Calculated properties

## monoclinic Zr6B2CS3(100) surface in C2/m, film thickness 22.5 Å
PET-OMat-S (machine-learned potential) results
surface energy: 1.1 J m-2

## monoclinic PtCu3Zn(001) surface in C2/m, film thickness 16.5 Å
DFT (r2SCAN) results
surface energy: 1.4 J m-2

## SrCaSn in F-43m, (110) surface, 10.9 Å film
DFT (PBEsol) results
surface energy: 0.6 J m-2

## tetragonal KNaLaNbO5(100) surface in P4/nmm, film thickness 11.5 Å
MS0 results
remark: doubtful: it includes the strain energy of another functional's geometry
surface energy: 0.8 J m-2